DFT results

1. reaction SnBrI(g) + e⁻ → SnI(g) + Br⁻(g): r²SCAN-D4//ωB97X-D3(BJ) (remark: not checked against measurements) thermochemical threshold energy at 0 K 0.02 eV
2. B in place of one Ru atom 0.2 Å below the Ru/Si-terminated CsCl-type RuSi(110) surface, B relaxes off the site: rev-vdW-DF2 (remark: this method missed its lab check on pure metals) substitution energy (B taken from gaseous BH3 minus 3/2 H2, Ru returned to solid Ru) 1.11 eV, segregation energy (from the like site 4.2 Å deep, negative if this site is favored) -1.57 eV
3. interstitial hydrogen in amorphous indium zinc oxide (In:Zn = 1:5), average over sites: HSE06 (remark: a learned potential made the glass; not checked against measurements; the RPA puts such levels lower in energy) transition level below conduction band (+1/-1, counting only the hydride at -1) -0.98 eV
4. the gas-phase dissociation HSO2⁻ → S(O)H⁻ + O: ωB97M-V//ωB97X-D3(BJ) (remark: not checked against measurements) dissociation energy at 0 K 5.08 eV